CsCrV2O7 [P2/c] was studied in r²SCAN+U (remark: the magnetic order is undecided), where its net moment equals 0.27 μB per atom.

Within r²SCAN+U, K2CoO3 [Imm2] is found to have a net moment of 0.00 μB per atom.

Na2Mn3I8 [R-3m] was studied in r²SCAN+U, where its net moment equals 0.00 μB per atom.

RbSc(SO4)2 [P-3] was studied in GGA-PBE, where its net moment equals 0.00 μB per atom.

Within r²SCAN, AgAl5S8 [R-3m] is found to have a net moment of 0.00 μB per atom.

Within r²SCAN+rVV10, KSc2InS4 [R-3m] is found to have a net moment of 0.00 μB per atom.

Within r²SCAN+rVV10, AlSeBr7 [R3m] is found to have a net moment of 0.00 μB per atom.

Within GGA-PBE, WMo2Re5 [Cmmm] is found to have a net moment of 0.00 μB per atom.

Ba2InBSe5 [Pmc21] was studied in r²SCAN, where its net moment equals 0.00 μB per atom.

Within GGA-PBE, Fe9Rh3Si4 [P-43m] is found to have a net moment of 1.18 μB per atom.

TiTaCo4Al2 [P4/mmm] was studied in r²SCAN, where its net moment equals 0.38 μB per atom.

TaMoB4 [P6/mmm] was studied in r²SCAN, where its net moment equals 0.00 μB per atom.

SrPtGeSb2 [I4mm] was studied in r²SCANh, where its net moment equals 0.00 μB per atom.

Ag2LaLuS4 [Pc] was studied in r²SCAN, where its net moment equals 0.00 μB per atom.

Within HSEsol, KNbS2 [P63/mmc] is found to have a net moment of 0.00 μB per atom.

Cs2Cr3S4 [Fmm2] was studied in GGA-PBE, where its net moment equals 0.00 μB per atom.

Mg2GeO4 [Fd-3m] was studied in r²SCAN+rVV10, where its net moment equals 0.00 μB per atom.

Cs2Sr2W2O9 [P-3m1] was studied in r²SCAN, where its net moment equals 0.00 μB per atom.

Within r²SCAN, Tl2PbTe2 [R-3m] is found to have a net moment of 0.00 μB per atom.

Ba2GaAl3Si4 [P-4m2] was studied in r²SCAN, where its net moment equals 0.00 μB per atom.

LaCuAcO4 [I4mm] was studied in r²SCAN+rVV10, where its net moment equals 0.00 μB per atom.

CrSCl [Pmma] was studied in r²SCAN+rVV10, where its net moment equals 0.00 μB per atom.

KZnSb2 [P4/nmm] was studied in GGA-PBE, where its net moment equals 0.00 μB per atom.

Within GGA-PBE, Zr2AgCd [Fm-3m] is found to have a net moment of 0.13 μB per atom.